Q: What does r2SCAN+U give for the CsVF4 (010) surface [P2/c] (top layer Cs, then Cs and 4 F)?
A: The surface energy is 0.38 J/m².

Task: estimate the r²SCAN result for the Y2MoCrSi2C (001) surface [Cm] (top layer Si, then Y and Mo).
Answer: work function 3.62 eV

Task: estimate the r2SCAN with HSE06 band edges result for a Si-on-Sn antisite (Si_Sn) in ordered ZnSn0.5Si0.5P2 [I-4] (at the chemical potential limit most favorable to the defect).
Answer: formation energy with Fermi level in mid gap 0.14 eV

Task: estimate the r2SCAN with HSE06 band edges result for Li on Zn's site in KZn2(BO3)Cl2 [R32] (in the growth that favours it most) (remark: further charges may be stable).
Answer: formation energy with Fermi level in mid gap 0.48 eV

Task: estimate the r2SCAN with HSE06 band edges result for Ba on K's site in KNaS [Pnma] (in the growth that favours it most) (remark: further charges may be stable).
Answer: formation energy with Fermi level in mid gap -0.42 eV

Task: estimate the DD-RSH-CAM result for a Te-site vacancy (V_Te) in ScSbTe3 [Pnma] (4c (0.29, 0.25, 0.21)) (remark: further charges may be stable).
Answer: transition level above valence band (+2/0) 0.32 eV, transition level below conduction band (+2/0) 0.85 eV, transition level above valence band (0/-1) 0.56 eV, transition level below conduction band (0/-1) 0.60 eV, transition level above valence band (-1/-2) 0.82 eV and transition level below conduction band (-1/-2) 0.34 eV

Task: estimate the HSE06 result for a statistically disordered mixed crystal of (GdxBi1−x)2Sn2O7 (x = 0.625) [Fd-3m] (remark: The cell didn't keep the structure that is given, since the atoms of one kind of site moved 0.17 Å together, so its values are those of a distorted form).
Answer: computed band gap 4.44 eV

Task: estimate the r²SCAN result for a self-trapped electron in KY3F10 [Fm-3m].
Answer: trapping energy 1.15 eV, level below conduction band 4.21 eV and distortion energy 3.06 eV